DFT results

1. reaction Mo(cyclo[CCHCHCHCH])(Cp)* → Mo(Cp)* + cyclo[CCHCHCHCH]* on Mo/Si-terminated tetragonal MoSi2(110): RPBE//rev-vdW-DF2 (remark: an adsorbate's ring lies on the surface, and has nearly left its metal; the saddle has no imaginary mode on a rigid slab) activation energy (Ea) relative to the adsorbed reactant state 0.85 eV
2. dissociation step *CoH(PF3)4 → *CoH(PF3)3 + *PF3 on the (110) facet of CoSi2 terminated by both Co and Si: rev-vdW-DF2 (remark: this method missed its lab check) activation energy (Ea) relative to the adsorbed reactant state 1.46 eV, TS energy vs. gas-phase reactant 0.91 eV
3. reaction Ni(dmap)2* → Ni(CH3N(CH3)CH2C(CH3)O)(dmap)* + H* on Al/Ni-terminated NiAl(110) precovered with 21.9 Ni per nm², 1.64 nm² cell, dmap: 1-dimethylamino-2-propoxide: RPBE//rev-vdW-DF2 (remark: may include the slab's own magnetism) activation energy (Ea) relative to the adsorbed reactant state 0.89 eV, TS energy vs. gas-phase reactant 0.38 eV
4. Ru(acac)3* → Ru(acac)2* + acac* on CO-modified Ru(0001) (CO coverage 5.7 nm⁻²), 1.59 nm² cell, acac: acetylacetonate: rev-vdW-DF2 (remark: this method missed its lab check on clean surfaces' barriers; the path may rise further; only an estimate, as no saddle converged) activation energy (Ea) relative to the adsorbed reactant state 0.76 eV
5. CH3CH(CH3)OH(ads) → CH3CH(CH3)O(ads) + H(ads) on Rh(111) at a PF3 precoverage of 3.0 nm⁻², slab area 1.01 × 10⁻¹⁴ cm² per cell: RPBE//rev-vdW-DF2 activation energy (Ea) relative to the adsorbed reactant state 1.05 eV, ΔΔE_TS (covered − clean, each vs. gas phase) 0.11 eV
6. dissociation of adsorbed Al(C2H5)3 into adsorbed Al(C2H5)2 and C2H5 on the Al/Sc-terminated Al3Sc(111) surface bearing 6.9 Cl atoms per nm², slab area 1.16 × 10⁻¹⁴ cm² per cell: r²SCAN+rVV10//rev-vdW-DF2 (remark: the same calculation in rev-vdW-DF2 missed its lab check on clean surfaces' barriers; the layer rearranges into a higher form than its reference, and a lower one may exist) activation energy (Ea) relative to the adsorbed reactant state 0.24 eV
7. hfac (hexafluoroacetylacetonate) H-loss step Ir(hfac)(CO)2* → Ir(CF3C(O)CC(CF3)O)(CO)2* + H* on Ir(111) precovered with 11.2 Al per nm², 1.61 nm² cell, hfac: hexafluoroacetylacetonate: optB88-vdW//rev-vdW-DF2 (remark: the same calculation in rev-vdW-DF2 missed its lab check on clean surfaces' barriers; the surface itself rearranges; it may split as it lands; the layer rearranges into a higher form than its reference, and a lower one may exist; the search may have missed a lower arrangement of the layer; only an estimate, as no saddle converged; further bonds break past the saddle) activation energy (Ea) relative to the adsorbed reactant state 2.35 eV
8. the reaction CH3CH2OH* → CH3CH2O* + H* on Mo(110) precovered with 2.3 acac per nm², 1.75 nm² cell, acac: acetylacetonate: rev-vdW-DF2 (remark: this method missed its lab check on clean surfaces' barriers; the layer has a lower arrangement that the search missed; the barrier may be too high, as the path starts above the reactants' lowest state) activation energy (Ea) relative to the adsorbed reactant state 0.63 eV, reverse Ea relative to isolated adsorbed products 2.01 eV
9. surface reaction Al(CH3)2Cl* → Al(CH3)2* + Cl* over η2-CuAl(001) (Al/Cu termination, b < c < a setting): rev-vdW-DF2 (remark: this method missed its lab check) activation energy (Ea) relative to the adsorbed reactant state 0.46 eV, TS energy vs. gas-phase reactant -1.15 eV
10. SiH2Cl2* → SiH2Cl* + Cl* on Si-terminated RhSi(011) (MnP type, b < a < c) with 10.1 F nm⁻² preadsorbed, slab area 1.58 × 10⁻¹⁴ cm² per cell: r²SCAN+rVV10//rev-vdW-DF2 (remark: the same calculation in rev-vdW-DF2 missed its lab check on clean surfaces' barriers; the surface itself rearranges; the layer rearranges into a lower form than its reference; the layer has a lower arrangement that the search missed; counts from the reactant's rearranged layer; the top may be too high, as its layer is in a higher form than the reactant's; may include a further rebuilding of the surface; only an estimate, as no saddle converged) activation energy (Ea) relative to the adsorbed reactant state 0.27 eV
11. TaCl* → Ta* + Cl* step on Si-terminated TaSi2(10-12) carrying a preadsorbed silicon density of 15.7 per nm², slab area 1.53 × 10⁻¹⁴ cm² per cell: rev-vdW-DF2 (remark: this method missed its lab check on clean surfaces' barriers; an adsorbed state may be short-lived; the layer has a lower arrangement that the search missed; the surface itself rearranges; the layer rearranges into a higher form than its reference, and a lower one may exist; the layer is metastable; only an estimate, as no saddle converged) activation energy (Ea) relative to the adsorbed reactant state 0.93 eV
12. elementary step Mo(NH2)(PF3)* → Mo(PF3)* + NH2* on the Mo/N termination of β-Mo2N(001): r²SCAN+rVV10//rev-vdW-DF2 (remark: the same calculation in rev-vdW-DF2 missed its lab check; only an estimate, as no saddle converged; the top lies below the separated reactants or products) activation energy (Ea) relative to the adsorbed reactant state 0.30 eV
13. reaction Al(acac)* → Al* + acac* on Al-terminated Ni2Al3(10-11), acac: acetylacetonate: rev-vdW-DF2 (remark: this method missed its lab check) activation energy (Ea) relative to the adsorbed reactant state 0.83 eV
14. HCl* to Cl* + H* step over Al-terminated Al3Ta(110) pre-covered by C at 9.3 per nm², slab area 1.4 × 10⁻¹⁴ cm² per cell: optB88-vdW//rev-vdW-DF2 (remark: the same calculation in rev-vdW-DF2 missed its lab check on clean surfaces' barriers; the surface itself rearranges; an adsorbed state may be short-lived; the layer has a lower arrangement that the search missed; the barrier may be far too high, as the path may not begin at the reactant's lowest pose; the layer rearranges into a higher form than its reference, and a lower one may exist; the search may have missed a lower arrangement of the layer; may include a further rebuilding of the surface) activation energy (Ea) relative to the adsorbed reactant state 0.50 eV
15. reaction Ir(Me-amd)(CO)* → Ir(Me-amd)* + CO* on Si-terminated IrSi(011) (axes b < a < c) precovered with 15.3 Si per nm², 1.57 nm² cell, Me-amd: N,N'-dimethylacetamidinate: r²SCAN+rVV10//rev-vdW-DF2 (remark: the same calculation in rev-vdW-DF2 missed its lab check on clean surfaces' barriers; the surface itself rearranges; the layer is metastable) activation energy (Ea) relative to the adsorbed reactant state 1.04 eV, ΔΔE_TS (covered − clean, each vs. gas phase) -0.93 eV
16. surface reaction Zr(CH3)F3* → ZrF3* + CH3* over Al-terminated D0_23-ZrAl3(110): rev-vdW-DF2 (remark: this method missed its lab check) activation energy (Ea) relative to the adsorbed reactant state 1.00 eV
17. reaction Cu(hfac)(cod)* → Cu(CF3C(O)CC(CF3)O)(cod)* + H* on Al-terminated θ-CuAl2(001) precovered with 1.6 hfac per nm², 1.83 nm² cell, cod: 1,5-cyclooctadiene, hfac: hexafluoroacetylacetonate: r²SCAN+rVV10//rev-vdW-DF2 (remark: the same calculation in rev-vdW-DF2 missed its lab check on clean surfaces' barriers; the surface itself rearranges; the layer rearranges into a higher form than its reference, and a lower one may exist; an adsorbed state may be short-lived; it may split as it lands) activation energy (Ea) relative to the adsorbed reactant state 2.22 eV
18. reaction Ti(N(CH3)2)3(Cp)* → Ti(cyclo[CCHCHCHCH])(N(CH3)2)3* + H* on Si-terminated C54-TiSi2(111): optB88-vdW//rev-vdW-DF2 (remark: the same calculation in rev-vdW-DF2 missed its lab check) activation energy (Ea) relative to the adsorbed reactant state 1.17 eV, TS energy vs. gas-phase reactant -0.21 eV
19. surface reaction AlH(CH3)2_ads → Al(CH3)2_ads + H_ads on RuAl(110), Al/Ru termination: r²SCAN+rVV10//rev-vdW-DF2 (remark: the same calculation in rev-vdW-DF2 missed its lab check; it probably has a faster way to split; the slab's lower magnetic state isn't used) activation energy (Ea) relative to the adsorbed reactant state 0.41 eV, TS energy vs. gas-phase reactant -2.79 eV
20. fluorine loss from adsorbed PF3 (PF3* → PF2* + F*) on the Ni/Si-terminated NiSi(010) slab with bulk axes b < a < c: rev-vdW-DF2 (remark: this method missed its lab check) activation energy (Ea) relative to the adsorbed reactant state 0.46 eV, TS energy vs. gas-phase reactant -0.58 eV
21. dissociation of adsorbed SiH2I2 into adsorbed SiHI2 and adsorbed H on the Si-terminated (011) surface of PtSi (b < a < c setting) precovered with 15.8 Si per nm², slab area 1.58 × 10⁻¹⁴ cm² per cell: RPBE//rev-vdW-DF2 (remark: the search may have missed a lower arrangement of the layer; the reactant is unbound in this method, so this means little) activation energy (Ea) relative to the adsorbed reactant state 0.56 eV
22. the reaction SiF(CH3)2* → Si(CH3)2* + F* on Pt(111): RPBE//rev-vdW-DF2 activation energy (Ea) relative to the adsorbed reactant state 1.67 eV
23. reaction Hf(CpH)(NH2)Cl* → Hf(NH2)Cl* + CpH* on Hf/N-terminated HfN(100): r²SCAN+rVV10//rev-vdW-DF2 (remark: the same calculation in rev-vdW-DF2 missed its lab check; the barrier may be too low, as DFT didn't follow the whole path) activation energy (Ea) relative to the adsorbed reactant state 1.75 eV
24. Si2Cl6* → 2 SiCl3* on Si-terminated NbSi2(10-12) with 3.3 N(CH3)2/nm² preadsorbed, slab area 1.53 × 10⁻¹⁴ cm² per cell: RPBE//rev-vdW-DF2 (remark: an adsorbed state may be short-lived; the surface itself rearranges; the layer rearranges into a higher form than its reference, and a lower one may exist; the search may have missed a lower arrangement of the layer; a lower path, on which other bonds change too, may exist; only an estimate, as no saddle converged; the reactant is unbound in this method, so this means little) activation energy (Ea) relative to the adsorbed reactant state 3.96 eV
25. Mo(cyclo[CCHCHCHCHCH])(C6H6)* → Mo(C6H6)* + cyclo[CCHCHCHCHCH]* on Si-terminated Mo5Si3(110): rev-vdW-DF2 (remark: this method missed its lab check) activation energy (Ea) relative to the adsorbed reactant state 0.69 eV
26. the reaction cyclo[C(CH3)(SiI3)CHCHCHCH]* → (MeCp)* + SiI3* on Si-terminated ZrSi2(021) (axes c < a < b): RPBE//rev-vdW-DF2 (remark: the reactant is unbound in this method, so this means little) activation energy (Ea) relative to the adsorbed reactant state 0.95 eV